Formula; Symmetry; Functional; Bulk elastic modulus [GPa]
HgLa2C2; I4/mmm, No. 139; PBEsol; 85